DFT results

an optimally tuned hybrid (PBE-based) run on Sc₂Si₄O₁₁ (space group #5) finished: calculated direct–fundamental bandgap difference (optimally tuned hybrid functional) = 0.22 eV, tuned fraction of short-range exact exchange = 32.7 %, WF spread Ω for the orbital used to tune the hybrid = 0.91 Å²
HSE06 run on Pd₆Rb₇Se₁₂I (space group #160) finished: magnetic moment per atom = 0.0 μ_B/atom
PBEsol run on CrTc2C2 (space group P63/mmc), (10-11) surface, no spin finished: workfunction = 4.9 eV
r2SCAN run on Cu₄Ge (space group #87) finished: atomic volume = 12 Å³/atom
r2SCAN run on Pt16Sn16S15 (space group P1) finished: bulk modulus = 117 GPa
r2SCAN run on Al₃RuMn (space group #107) finished: shear modulus = 89 GPa, Young modulus = 221 GPa
r2SCAN run on Li₂CN₂ (space group #139) finished: magnetic moment per atom = 0.0 μ_B/atom
PBEsol run on Nb₂BSe (space group #194) finished: magnetic moment per atom = 0.0 μ_B/atom
HSE06 run on Cu₃PSe₃S (space group #8) finished: highest principal lattice thermal conductivity at 300 K from the Peierls–Boltzmann equation with the HSE06 hybrid functional = 2.31 W/m·K
r²SCAN+rVV10 run on Sn₄CaSe₅ (space group #166) finished: atomic volume = 27 Å³/atom
r2SCAN run on Sc7B8O3 (space group P-3m1) finished: shear modulus = 174 GPa, Young modulus = 399 GPa
r²SCANh run on TiZnO₃ (space group #14) finished: calculated E_g (direct) = 4.22 eV, mass per unit volume = 5.32 g/cm^3, energy above the convex hull of competing phases = 47 meV atom⁻¹; vs measured: TiZnO3 (R-3): band gap = 3.1 eV, density = 5.16 g/cm³